Formula & Symmetry & Case & Functional & Remark & Result \\
\hline
ordered Hf$_{1.5}$Ti$_{1.5}$In & Pmm2 & - & r²SCAN & - & DOS within ~0.4 eV of E$_{F}$ 0.872 states/eV per atom \\
Sc2TiPt9 & P4/mmm & neutral Pt vacancy (site 3 of 4), 24-atom cell & r²SCAN & - & mean outward displacement of first-shell atoms from the defect site -0.013 Å; maximum atomic displacement in the host lattice 0.026 Å \\
ordered BaIn$_{2.5}$AlGa$_{0.5}$ & P$\bar{4}$m2 & - & TM & doubtful: it includes the strain energy of another functional's geometry & formation energy -0.34 eV/atom \\
TiMoC & R3m & (11-20) surface, 4.5 Å film & HISS & - & electron work function 3.47 eV \\
Fe$_{2}$PtPd & P4/mmm & - & EAM (force field) & - & elastic modulus C$_{44}$ 87.13 GPa; VRH Poisson's ratio 0.366; longitudinal acoustic velocity (polycrystalline average) 4.508 km s⁻¹; aggregate shear-wave velocity V$_{S}$ 2.073 km s⁻¹; Debye characteristic temperature from elastic data 295.1 K \\
Zr2NbBi & P4/mmm & - & r²SCAN & - & unit-cell edge length a 3.703 Å; c 6.405 Å; theoretical density 9.159 g cm⁻³; nearest-neighbor distance averaged over all atoms 3.054 Å; closest atom–atom distance 3.038 Å \\
MnPt$_{4}$Ni$_{5}$ & P4/m & (110) surface plane, d$_{slab}$ = 8.4 Å & vdW-DF-cx & - & DOS within ~0.2 eV of E$_{F}$ 1.671 states/eV per atom; maximum local spin moment 3.447 μ_B \\
Zr5AlSb3 & P63/mcm & Si substituting for Al, 1 in 4 & r²SCAN & - & substitution energy -0.92 eV \\
CoPdAu2In & P3m1 & Mg substituting for In, 1 in 6 & r²SCAN & - & DOS within ~0.4 eV of E$_{F}$ 0.458 states/eV per atom; total spin magnetic moment of the cell 0.033 μ_B; maximum local spin moment 2.145 μ_B; spin polarization near the Fermi level 0.30 % \\
ordered In$_{0.125}$Ga$_{0.625}$Al$_{0.25}$As & C2 & - & HSE & - & average distance between In and its 4 nearest neighbours 2.601 Å; average distance between Ga and its 4 nearest neighbours 2.469 Å \\
La$_{2}$Ni$_{2}$Zn & C2/m & - & HSE & - & mean atomic volume 20.6 Å³ per atom \\
Nb$_{2}$W$_{3}$Mo$_{4}$ & P$\bar{3}$m1 & (11$\bar{2}$0) surface plane, d$_{slab}$ = 4.5 Å & r²SCAN & - & nearest-neighbor distance averaged over all atoms 2.572 Å; distance between the top and bottom atomic planes of the slab 2.345 Å; closest atom–atom distance 2.532 Å \\
InAl$_{2}$P$_{2}$As & Cm & (010) surface plane, d$_{slab}$ = 6.0 Å & HSEsol & - & calculated lowest direct band-gap energy E$_{dir}$ 1.357 eV \\
Cu$_{2}$SiSe$_{4}$ & I$\bar{4}$2m & - & r2SCAN+D4 & - & DOS within ~0.4 eV of E$_{F}$ 0.662 states/eV per atom \\
Pb3Sn2SSe4 & I4/mmm & (100) surface, 8.5 Å film & HSE & - & calculated lowest direct band-gap energy E$_{dir}$ 1.364 eV \\
In$_{5}$Al$_{2}$As$_{4}$Sb$_{3}$ & Cm & neutral antimony vacancy (next to 1 Al and 3 In), relative to the pure elements, supercell of 28 atoms & r²SCAN & - & defect formation energy 2.69 eV \\
NbS & P3m1 & chromium replacing niobium, 1 of 18 replaced & HSE & - & substitution energy 0.57 eV \\
Na$_{5}$CuO$_{2}$Te & P4/mmm & arsenic replacing tellurium, 1 of 4 replaced & r2SCAN+D3(BJ) & - & substitution energy 2.55 eV \\
MgTaGe & - & (001) surface slab, slab thickness of about 14 Å, indexed in the ordered cell, Mg atoms nearest the surface replaced with Al & SOGGA & - & electron work function 4.46 eV \\
Hf$_{4}$IrAu & P4/mmm & (110) surface plane, d$_{slab}$ = 9.1 Å & GGA-PBEsol & - & electron work function 4.00 eV \\
TaV$_{3}$N$_{3}$ & C2/m & - & PET-OMat-S (machine-learned potential) & - & alloy formation enthalpy from the I4/mmm parent compounds V$_{4}$N$_{3}$ and Ta$_{4}$N$_{3}$ 8.438 meV/atom \\
AuCu2 & I4/mmm & (110) surface, 6.5 Å film & HISS+SOC & - & DOS within ~0.2 eV of E$_{F}$ 0.193 states/eV per atom \\
La$_{3}$Pd$_{6}$Zn$_{2}$Al & P$\bar{3}$m1 & (10$\bar{1}$0) surface plane, d$_{slab}$ = 4.9 Å & r²SCAN & - & calculated electronic band gap 0.00 eV \\
Zr$_{2}$PtGe & P2$_{1}$/m & (010) surface plane, d$_{slab}$ = 3.9 Å & r2SCAN+SOC & - & DOS within ~0.2 eV of E$_{F}$ 0.962 states/eV per atom \\
BaSr3Zn2 & P4mm & K substituting for Sr (13-fold site), 1 in 12 & HSEsol & - & DOS within ~0.4 eV of E$_{F}$ 0.790 states/eV per atom \\
Ru6Pt & C2/m & neutral C interstitial, 35-atom cell, Ru-rich & HSE & doubtful: it includes the strain energy of another functional's geometry & defect formation energy -0.17 eV \\
Ca$_{5}$Sn$_{2}$Sb & Fmmm & lead replacing tin, 1 of 8 replaced & r2SCAN+SOC & doubtful: it includes the strain energy of another functional's geometry & substitution energy 0.17 eV \\
PtPd$_{4}$Cu$_{3}$ & Pmma & neutral palladium vacancy (site 2 of 2), relative to the pure elements, supercell of 32 atoms & GGA-PBEsol & - & defect formation energy 1.57 eV \\
UBC & Cmcm & (100) surface, 3.6 Å film & PBEsol+SOC & - & DOS within ~0.2 eV of E$_{F}$ 2.101 states/eV per atom \\
Ga$_{4}$Al$_{4}$N$_{7}$P & Cm & neutral gallium vacancy (site 2 of 4), relative to the pure elements, supercell of 32 atoms & GGA-PBEsol & - & defect formation energy 5.76 eV \\
ordered In$_{0.2}$Ga$_{0.8}$P$_{0.8}$As$_{0.2}$ & Cm & (010) surface plane, d$_{slab}$ = 5.9 Å & HISS+SOC & - & E$_{vac}$ − E$_{CBM}$ 4.70 eV \\
HfTaW$_{2}$Si$_{2}$ & Fmm2 & (110) surface plane, d$_{slab}$ = 6.5 Å & HISS & - & calculated electronic band gap 0.00 eV \\